Calculated properties

AlPO$_4$ [I$\bar{4}$, #82]
functional: HSE06@PBE
computed lowest direct bandgap: 7.657 eV